Compound; Symmetry; lab value; Method; Remark; Result
ordered Hf0.5Zr0.5O2; P-1, #2; -; DFT-r2SCAN; -; "optical dielectric constant 4.70; lowest zone-center optical phonon frequency 109 cm-1; maximum phonon frequency ω_max at Γ (with NAC) 805 cm-1; mean polar phonon frequency 305 cm-1; ionic dielectric constant ε_ion 14.1"
montroydite (HgO); Pnma; -; the Bethe-Salpeter equation (on r²SCAN's bands); -; "S_1 exciton binding energy (BSE) 0.311 eV; exciton singlet–triplet splitting 120.0 meV"
RuAsTe; P21/c, #14; density = 8.58 g/cm³ (arsenopyrite type, 298 K, X-ray density); DFT-r2SCAN; -; "ρ_calc 8.43 g cm⁻³; cohesive energy 4.29 eV atom⁻¹"
Zr2B2S; R-3m, #166; -; DFT-PBEsol; -; "ρ_calc 6.09 g cm⁻³; electronic DOS g(E_F) 0.28 per eV per atom"
CuZnSn3P5; P1, #1; -; r²SCAN+rVV10; -; magnetization M 0.00 μB/atom
YMg2Pt; Fm-3m, #225; -; r²SCAN, from the optical spectrum; -; free-carrier plasma frequency ω_p 4.33 eV
thorium oxysulfide; P4/nmm, #129; -; DFT-r2SCAN; -; magnetization M 0.00 μB/atom
NaYRuH6; F-43m, #216; -; DFT (LDA); -; ρ_calc 4.49 g cm⁻³
silver bismuth sulfide; R-3m, #166; -; DFT-r2SCAN; without LO-TO splitting; highest-frequency Γ mode without LO–TO splitting 253 cm-1
Sc3Al2C2O2N; R-3m, #166; -; r²SCAN, of the electrons alone, at long wavelengths; -; "refr. index 2.855; optical anisotropy Δn 0.426"
YScS2; R-3m; -; DFT-r2SCAN; -; "logarithmic average phonon frequency ω_log in r2SCAN 15.5 meV; London magnetic penetration depth of the defect-free crystal from r2SCAN 42 nm; r2SCAN superconducting coherence length in the clean limit 95 nm; superconducting gap variation over the Fermi surface (r2SCAN) 58 %; λ_ep⟨(ħω)²⟩ with the r²SCAN functional 276 meV²"
palladium monogermanide; Pm-3m, #221; -; DFT-r2SCAN; -; formation energy from the elements -0.15 eV atom⁻¹